r²SCAN gives fcc Ti a density of states within about 0.2 eV of the Fermi level of 1.558 states/eV per atom, a mean Fermi velocity of 3.514 10⁵ m/s, a shear modulus (Hill average) of 39.94 GPa, a Young's modulus (Hill average) of 107.1 GPa, an elastic constant C11 of 137.0 GPa and an elastic constant C12 of 99.45 GPa. Experimentally, Ti (P63/mmc) has a Young's modulus of 120 GPa (polycrystal, 99.4 wt.% purity). Experimentally, Ti (phase not stated) has a shear modulus of 44 GPa (listed as C44 of isotropic polycrystal).

vdW-DF-C09 gives AlRu3 (Fm-3m) (using the Cu3Al cell parameters) a density of states within about 0.2 eV of the Fermi level of 1.031 states/eV per atom, a mean Fermi velocity of 2.094 10⁵ m/s and a largest spin moment on one atom of 0.000 μB.